Computed values

H3NiO7STb in Pnma by r2SCAN+U → electron DOS effective mass 26 m0, effective density of states in the conduction band at room temperature 3.3e+21 cm⁻³, splitting between the lowest CB and the next like-spin CB 0.00 eV, hole mass 11 m0, hole density-of-states effective mass 11 m0, effective density of states in the valence band at room temperature 9.7e+20 cm⁻³
Pt<sub>2</sub>RhSn in P4/mmm by r²SCAN → enthalpy of formation -0.38 eV atom⁻¹